First-principles data

* Lu5Si3C [P63/mcm]: r²SCAN field gradient Vzz (Si) 3.80 ×10²¹ V/m², field gradient's asymmetry (Si) 0.26, field gradient Vzz (C) -0.90 ×10²¹ V/m², field gradient's asymmetry (C) 0.00
* BiY7Se5 [Cmcm]: r2SCAN+rVV10 field gradient Vzz (Bi) -29.5 ×10²¹ V/m², field gradient's asymmetry (Bi) 0.83, quadrupole coupling size (Bi) 301 MHz, highest NQR line (Bi) 47.2 MHz
* Bi3Ba2Sb2 [C2/m]: r2SCAN+rVV10 interband ε2 (3 eV) 11, interband ε2 (5 eV) 7.0
* Zn4Mg3 [P63/m]: r²SCAN resistivity times mean free path along worst axis 14.2 ×10⁻¹⁶ Ω m²
* ThCu2Ba2S5 [C2/m]: r²SCAN mean Bader charge (Ba) 1.49 e, mean Bader charge (Cu) 0.44 e, mean Bader charge (Th) 2.29 e, mean Bader charge (S) -1.23 e
* La2SrTe4 [Imma]: r2SCAN+rVV10 nearest neighbours (La–Te) 3.18 Å, nearest neighbours (Sr–Te) 3.29 Å
* VLi2NaBr6 [R3]: HSE calculated band gap 2.55 eV
* Ca3Au2Sn2 [C2/m]: r²SCAN states at Fermi level with spin-orbit coupling 0.30 per eV per atom